HfPt₃S₈ in #12, aluminum-on-platinum substitution (site 2 of 2), substituted fraction x = 1/9
functional: rVV10
substitution energy: -1.53 eV